DFT results

We ran DFT-LDA on neutral antisite scandium on the lanthanum sublattice in cubic LaScNi4 (space group #216) (24-atom cell, from the pure elements) (remark: doubtful: it includes the strain energy of another functional's geometry) and found that its formation energy is -0.72 eV.
When rhombohedral HgSbAs(11-20) (space group #160) (7.8 Å film) is calculated with TM, the calculated band gap is 0.82 eV.
We ran rev-vdW-DF2 on tetragonal MgLaGa2Al(100) (space group #119) (10.8 Å film) (remark: doubtful) and found that its density of states within about 0.2 eV of the Fermi level is 0.424 states/eV per atom.
We ran vdW-DF2 on Bi substituting for Pt in Sr2TiPtO6 (space group I4/m) (1 in 4) (remark: doubtful: it includes the strain energy of another functional's geometry) and found that its substitution energy is -0.40 eV.
When NaGdSe2 (space group R-3m) is calculated with PBE0-1/3, the calculated widest gap near the Fermi level is 3.505 eV, the calculated gap between filled and empty levels is 3.505 eV and the largest spin moment on one atom is 7.039 μB.
We ran DFT-LDA on a hafnium-on-molybdenum substitution in 2H-molybdenum diselenide (1 in 8) (remark: doubtful: it includes the strain energy of another functional's geometry) and found that its substitution energy is -0.31 eV.
We ran GGA-PBEsol on the (0001) surface of Fe7Co2 (space group P-3m1) (7.3 Å film) and found that its surface energy is 3.29 J/m2.
When the neutral lithium vacancy in tetragonal lithium strontium orthosilicate (space group #121) (32-atom cell) is calculated with r²SCAN, the net spin moment of the cell is 1 μB and the largest spin moment on one atom is 0.109 μB.